With r²SCAN, we obtain for a N–O defect pair (N_Ge–O_i) in germanium (Ge) (charge state 0, C1 symmetry, experimental lattice parameters) (remark: the cell may be too small) a mean bond length d_O–Ge from the defect O to its 2 nearest Ge atoms (64-atom host supercell, 1×1×1 k-mesh) of 1.776 angstrom, a mean bond length d_N–Ge from the defect N to its 3 nearest Ge atoms (64-atom host supercell, 1×1×1 k-mesh) of 1.958 angstrom and a total magnetic moment (spin contribution) of 1 μB.